DFT results

| compound | space group | system | theory | result | experiment |
|---|---|---|---|---|---|
| HNTi | F-43m | [001], [110] shear strain component = +3% | r²SCAN | energy relative to the unstrained cell -0.165 meV/atom; shear stress 0.706 GPa | - |
| CaCd3O4 | Cmmm | - | PBEsol | formation energy -1.59 eV/atom | - |
| BaS₃ (barium sulfide) | P-42₁m | biaxially strained by +1.5% in the (001) plane | PBEsol | energy relative to the unstrained cell 2.639 meV/atom; mean in-plane stress, positive in tension 1.218 GPa | - |
| AgHg₂InSe₄ (silver mercury indium selenide) | I-42m | - | SOGGA | lowest optical phonon at the zone centre (negative if imaginary) 21.31 cm⁻¹ | - |
| ordered Sc₀.₂₅Ga₀.₅Al₀.₂₅N | P3m1 | biaxially strained by -3% in the (0001) plane | LDA | calculated smallest direct gap 2.799 eV | - |
| Sc₃CoIn₂ intermetallic | P4/mmm | biaxially strained by +2.4% in the (110) plane | HSE06 | volume 21.1 Å³/atom | - |
| AlAsO₄ | Cmcm | - | PBEsol | formation energy -1.95 eV/atom | AlAsO4 (P3121): formation enthalpy = -1431.1 kJ/mol (298.15 K) |
| Ba₂Mg₃In intermetallic | R-3m | at the lattice parameters of Ba₂Mg₃Al | HISS | density of states within about 0.2 eV of the Fermi level 0.714 states/eV per atom | - |